DFT results

When a calcium-site vacancy in Ca5Si2N6 [C2/m] (Wyck. 4h, x/a = 0, y/b = 0.24, z/c = 0.5) is calculated with r2SCAN with HSE06 band edges, the ε(-/2-) − Ev is 0.90 eV and the Ec − ε(-/2-) is 2.83 eV.

We ran HSE06 on interstitial S in RbDyS2 [R-3m] (remark: 4f levels left out) and found that its ε(2+/0) − Ev is 0.47 eV, its Ec − ε(2+/0) is 2.72 eV, its ε(0/2-) − Ev is 3.05 eV and its Ec − ε(0/2-) is 0.14 eV.